DFT results

With HSE06 hybrid DFT, we obtain for N-site C in Al₂GaN₃ in Cm (crystallographic site 2a located at 0.85, 0, 0.82) a transition level ε(+3/+1) measured from the VBM of 0.09 eV, a transition level ε(+3/+1) measured down from the CBM of 4.59 eV, a transition level ε(+1/0) measured from the VBM of 0.60 eV, a donor ionization energy (+1/0) of 4.08 eV, an acceptor ionization energy (0/-1) of 1.44 eV and a transition level ε(0/-1) measured down from the CBM of 3.25 eV.